HISS predicts that scandium sesquitelluride(010) [Immm] (film thickness 11.5 Å) has an electron affinity (EA) of 4.19 eV.

vdW-DF-cx gives the (100) surface of CdZnO2 [Pna21] (14.7 Å film) an electron affinity (EA) of 5.02 eV.

HSE gives a (100)-oriented slab of Mg2 N3 Ta1 (thickness ≈ 10 Å, indexed as {11-20} in the underlying hexagonal cell, Ca substituted for the outermost Mg) an electron affinity (EA) of 0.92 eV.

r2SCAN+D4 predicts that the (10-10) surface of In2S3 [R-3c] (5.7 Å film) has an electron affinity (EA) of 4.44 eV.

TASK gives magnesium methanide(110) [Fm3̄m] (film thickness 3.8 Å) an electron affinity (EA) of 2.83 eV.

SCAN+rVV10 gives a sheet of TeSe2 [C2] (5 layers) an electron affinity (EA) of 4.16 eV.

r²SCAN predicts that Ge2 Si5(001) [C2/m] (17.6 Å film with H-terminated surfaces) has an electron affinity (EA) of 3.65 eV.

LAK gives the (110) surface of SiSn [Pnnm] (9.8 Å film, hydrogen-capped) an electron affinity (EA) of 3.40 eV.

HSE gives the (010) surface of Ga2Al3AsSb4 [Cm] (8.6 Å film) an electron affinity (EA) of 3.88 eV.

r2SCAN+rVV10 gives manganese(II) orthogermanate(010) [Pbam] (film thickness 13.9 Å) (remark: not the ground state) an electron affinity (EA) of 3.71 eV.

BLYP+D3(BJ) gives the (100) surface of CsMgBi [P4/nmm] (5.0 Å film) an electron affinity (EA) of 0.63 eV.

LDA gives ordered Cd₀.₇₅Hg₀.₂₅Se(010) [Pmn2₁] (film thickness 14.9 Å) an electron affinity (EA) of 4.97 eV.

HSE06@PBE predicts that a 2D slab of ordered In₀.₇₅Ga₀.₂₅Se [Pm] (2L) (remark: doubtful) has an electron affinity (EA) of 4.33 eV.

HISS gives the (11-20) surface of MgCd3SeTe3 [P3m1] (11.3 Å film) an electron affinity (EA) of 3.65 eV.

r²SCAN predicts that the (100) surface of Ag2GeO3 [Cmc21] (4.8 Å film) has an electron affinity (EA) of 4.22 eV.

HISS predicts that Ca2 Hf1 O4(100) [Pbam] (film thickness 14.2 Å) has an electron affinity (EA) of 2.99 eV.

TASK predicts that a 2D slab of Pt2 S2 Se4 Zr1 [Cm] (4L) (remark: doubtful) has an electron affinity (EA) of 4.86 eV.

mBEEF gives ordered Ge₀.₅Si₂.₅C(112̄0) [P3m1] (film thickness 8.4 Å) an electron affinity (EA) of 4.76 eV.

r2SCAN+D4 predicts that As4 Ga1 In4 N1(100) [I4̄] (film thickness 18.2 Å) has an electron affinity (EA) of 4.37 eV.

HSE gives copper gallium ditelluride(112̄0) [P3m1] (film thickness 4.2 Å) (remark: doubtful: this k-mesh is coarse for a metal) an electron affinity (EA) of 3.19 eV.

HSEsol gives the (001) surface of MgPb6S7 [C2/m] (9.1 Å film) an electron affinity (EA) of 3.17 eV.

optPBE-vdW gives Ag2 Ge1 Hg1 Se4(100) [I4̄2m] (film thickness 8.8 Å) an electron affinity (EA) of 5.21 eV.

r2SCAN+rVV10 predicts that Pb4 Sn1 Te5(110) [I4/mmm] (film thickness 9.6 Å) has an electron affinity (EA) of 3.67 eV.

HSE predicts that the (010) surface of potassium hexafluoroarsenate(V) [C2/m] (film thickness 15.4 Å) has an electron affinity (EA) of 3.02 eV.